compound  symmetry  case  functional  remark  result
Cu3Sn  P63/mmc  dilute Ga solute  r2SCAN  it replaces Sn  dissolution enthalpy under solute-saturated conditions 0.08 eV; solute misfit volume -7.0 Å³ per solute atom
La6Ti3S14 (01-11)  P3  top layer LaS, then LaS and S and, on the other side, top layer La, then 2 S  r2SCAN  -  average surface energy of the two slab faces 0.59 J/m2; tensile surface stress averaged over both faces and all in-plane directions 0.3 N/m
InNbO4  P2/c  interstitial H  DD-RSH-CAM  further charges may be stable  (+/0) level relative to the valence band maximum 4.84 eV; (+/0) level's depth below the conduction band minimum 1.11 eV
Ge  -  complex formed by fluorine at an interstitial site and a single vacancy  r2SCAN  -  binding energy Eb for (Vac_{Ge}-F_{i})^{+} from Vac_{Ge}^{0} + F_{i}^{+} (positive = bound) 1.52 eV; binding energy Eb for (Vac_{Ge}-F_{i})^{0} from Vac_{Ge}^{-} + F_{i}^{+} (positive = bound) 1.72 eV; binding energy Eb for (Vac_{Ge}-F_{i})^{-} from Vac_{Ge}^{0} + F_{i}^{-} (positive = bound) 1.26 eV; binding energy Eb for (Vac_{Ge}-F_{i})^{2-} from Vac_{Ge}^{-} + F_{i}^{-} (positive = bound) 1.02 eV; binding energy Eb for (Vac_{Ge}-F_{i})^{3-} from Vac_{Ge}^{2-} + F_{i}^{-} (positive = bound) 0.67 eV
γ-Ca3(PO4)2  -  hydrogen at an interstitial site, in the growth limit that most favours this defect  r2SCAN with HSE06 band edges  -  charge-state +1 formation energy (EF at the VB maximum) -1.82 eV; charge-state -1 formation energy (EF at the VB maximum) 7.41 eV
SrNi2Fe(PO4)3 (110)  Imma  top layer a half layer of Fe, then O, from the bulk band edges  r2SCAN+U  -  CBM depth below vacuum 4.40 eV
BaAl2Ge2O8  C2/c  interstitial H, in the growth that favours it most  r2SCAN with HSE06 band edges  -  defect formation energy at mid-gap 0.64 eV
SrHfV2O8 (101)  C2/m  top layer 2 O, then 2 O and V  r2SCAN  -  Δz of surface O (positive away from the slab center) -0.36 Å